Computed values

Task: estimate the BEEF-vdW result for ordered La3As1.5P0.5 (space group Cm) (under uniaxial strain of +0.5% in the [100] direction).
Answer: mean atomic volume 33.5 Å^3/atom

Q: What does HSE give for Mg3 S2 Se4 Zn3 (space group Cm) (under uniaxial strain of +2% in the [010] direction) (remark: without LO-TO splitting)?
A: The highest phonon wavenumber at q = 0 (without LO–TO splitting) is 341 cm-1.

Task: estimate the MACE-MPA-0 (machine-learned potential) result for scandium hafnium nitride (Sc2HfN2) (space group Immm).
Answer: ΔHf -1.57 eV per atom

Task: estimate the LDA result for Al1 In1 P1 Sb1 (space group P-4m2).
Answer: single-crystal elastic constant C33 91.25 GPa, single-crystal elastic constant C44 39.42 GPa, Voigt-Reuss-Hill Poisson ratio ν_VRH 0.289, HV (empirical estimate) 4.749 GPa, longitudinal wave speed cL in a polycrystal 4.765 km/s and polycrystalline transverse sound velocity 2.594 km/s

Task: estimate the LDA result for Ag1 B1 C4 N4 (space group P-43m) (under uniaxial strain of +1.5% in the [111] direction).
Answer: mean atomic volume 17.7 Å^3/atom

Q: What does r²SCAN give for titanium aluminum nitride (Ti2AlN) (space group P6_3/mmc) (biaxial ε∥ = -1%, (0001) plane)?
A: The out-of-plane strain ε⊥ for the (0001) orientation is 0.599 %.

Q: What does GGA-PBEsol give for ordered In0.75Al0.25As (space group R3m) (under uniaxial strain of +2.4% in the [11-20] direction)?
A: The strain energy per atom is 3.549 meV/atom and the axial stress under uniaxial loading (tensile positive) is 1.771 GPa.

Task: estimate the LDA result for lead tantalum niobium oxide (PbTaNbO6) (space group Cm).
Answer: mean atomic volume 14.3 Å^3/atom